HSE06 hybrid DFT run on HfZr2V2N5 (R-3m), neutral Hf-site vacancy, supercell size: 40 atoms (remark: doubtful) finished: net magnetic moment of the simulation cell (spin only) = 3.065 Bohr magnetons, largest single-site spin moment (m_max) = 1.951 Bohr magnetons
r²SCAN+rVV10 run on CsGaS3 (P2_1/c), Ga-site Sn, 1 out of 8 finished: net magnetic moment of the simulation cell (spin only) = 1 Bohr magnetons, largest single-site spin moment (m_max) = 0.188 Bohr magnetons